Simulation summary

Within HISS, Sn7C (P-43m, cubic) (remark: doubtful: it includes the strain energy of another functional's geometry) is found to have an enthalpy of mixing ΔH_mix with respect to pure Fd-3m tin and Fd-3m carbon of 487.3 meV per atom.